Simulation summary

MgO3Zr in #155 by r²SCAN+rVV10 -> net magnetic moment μ 0.00 μ_B/atom